Computed values

SrCaPI in Pmm2, no. 25; DFT (PBEsol) (remark: doubtful); average high-frequency dielectric constant 4.838
zinc metasilicate in Imm2, no. 44, +2% (010) biaxial strain; GLLB-SC; calculated band-gap energy 4.50 eV